With Boltzmann equation in r2SCAN, we obtain for Cu2ZnSiTeS3 (Cm) a share of the lattice thermal conductivity that is tunnelling between modes at 300 K by the Boltzmann equation in r2SCAN of 1.70 %, a ratio of the best direction's lattice thermal conductivity to the worst's at 300 K by the Boltzmann equation in r2SCAN of 1.27, a lattice thermal conductivity in its worst direction at 300 K by the Boltzmann equation in r2SCAN of 5.12 W/(m K), a mean width of the phonons, as a share of their frequency, at 300 K by the Boltzmann equation in r2SCAN of 2.90 % and a mean lattice thermal conductivity at 300 K by the Boltzmann equation in r2SCAN of 5.65 W/(m K).